* Al1 As1 In2 P2 (No. 156), +1.6% biaxial strain parallel to (0001), zero out-of-plane strain: LAK electron effective mass 0.13 m_0
* Ag1 I3 Pb1 (No. 63): LAK electron effective mass 0.47 m_0
* C6H6BFO2 (P21/c), +1% biaxial strain in the (010) plane: r2SCAN+D3(BJ) (remark: doubtful) electron effective mass 3.00 m_0
* C6H4ClNO (No. 4), at 0.5 GPa: r2SCAN+D4 electron effective mass 5.44 m_0
* Ag1 As1 Na2 S4 (No. 82): DFT (PBEsol) electron effective mass 0.33 m_0
* C5 Cl3 Mn1 O5 Sn1 (No. 14): r2SCAN+rVV10 electron effective mass 1.85 m_0
* Hg3 I3 P1 (No. 6), lattice fixed to that of Hg3AsI3: DFT (PBEsol) electron effective mass 0.08 m_0
* B2 Ba1 In2 O7 (No. 63), lattice fixed to that of BaGa2B2O7: r2SCAN-L electron effective mass 0.45 m_0
* Ag1 Al1 Te4 Ti1 (No. 82): DFT (PBEsol) electron effective mass 0.65 m_0
* Kr (No. 225), at 6 GPa: HSE06+D3 electron effective mass 0.36 m_0; vs experiment: Kr (solid, Fm-3m) at ambient pressure: electron mass = 0.5 m_e (from Wannier series of methyl iodide impurity, impurity absorption spectra)
* Al3 B1 Ga1 P5 (No. 8): DFT (PBEsol) electron effective mass 0.34 m_0
* Al2 Mg2 Mn1 S6 (No. 12): DFT (PBEsol) electron effective mass 0.67 m_0
* Ge1 O8 Pb2 Zn2 (No. 12): DFT (PBEsol) electron effective mass 0.17 m_0
* Cl5 Cs2 Tl1 (No. 107): DFT-LDA electron effective mass 0.45 m_0
* N4 Rb2 Ti1 W1 (No. 82), biaxial ε∥ = +1%, (001) plane: HSE06 hybrid DFT electron effective mass 0.54 m_0
* ordered BaAl1.5Ga0.5Se4 (No. 6): DFT (PBEsol) electron effective mass 0.50 m_0
* Ag1 Lu1 O2 (No. 194), sheared by +3.38% between the [0001] and [1-100] axes: r2SCAN meta-GGA electron effective mass 0.52 m_0
* Li1 Mg1 Na1 Se4 Zr1 (No. 10), -0.5% [100] uniaxial strain: r2SCAN meta-GGA electron effective mass 0.49 m_0
* Cu2 Se3 Si1 (No. 9), biaxial ε∥ = +2.25%, (010) plane: r2SCAN meta-GGA electron effective mass 0.12 m_0
* AlB2N2As (Fmm2): HSE06 hybrid DFT electron effective mass 0.33 m_0
* C14H8Se2 (No. 14), +2% biaxial strain parallel to (100), zero out-of-plane strain: r2SCAN+rVV10 electron effective mass 2.21 m_0
* Ga2YB2N5 (R3m): TM electron effective mass 0.33 m_0
* ordered K0.25Rb0.75LiTe (No. 107), biaxial ε∥ = -1.5%, (001) plane: N12 electron effective mass 0.23 m_0
* Cd1 Pb3 S1 Se3 (No. 44), +1% [100] uniaxial strain: r2SCAN+rVV10 (remark: doubtful) electron effective mass 0.42 m_0